Calculated properties

1. orthorhombic MgAlON (#29): DFT-r2SCAN mean atomic volume 11.1 Å^3/atom
2. tetragonal FeCo4 (#87): r2SCAN, Reuss's bound at 300 K BR (300 K, r2SCAN) 194.1 GPa